First-principles data

## CsZn4P3 (P4/mmm, tetragonal), start: r²SCAN, carriers: electrons
G0W0 from r2SCAN, with spin-orbit coupling where it matters, averaged at 300 K, over all directions results
mean electron mass by G0W0: 0.26 mₑ

## 4H-SiC, start: r²SCAN, carriers: electrons
G0W0 from r2SCAN, with spin-orbit coupling where it matters, averaged at 300 K, over all directions results
mean electron mass by G0W0: 0.35 mₑ